First-principles data

crystal, case, theory, remark, "Si 2p XPS peak position in binding energy (EF = 0, calibrated to one measured peak) [eV]"
m-phase HfO2(010) film between TiN(001) contacts, added Si atom (bonded to 1 O at 1.68 Å and 3 N at 1.78 to 1.88 Å; 0.5 Å outside the electrode's outer plane) at Si on Ti's site (0.5 Å outside the electrode's outer plane) in a stack, PBEsol ΔSCF on r2SCAN geometries, "atoms' shifts narrowly missed their lab check; one small model of the interface; the stack has a lower, rebuilt form; the oxide's binding energies are probably too high", 101.73